[HSE03] ZnSnPAs in Cc, (010) surface, 8.2 Å film: ionisation energy = 5.34 eV
[GGA-PBEsol] half-Heusler LuNiBi in F-43m, neutral Lu-on-Ni antisite, 24-atom cell: computed gap between the highest occupied and lowest unoccupied levels = 0.000 eV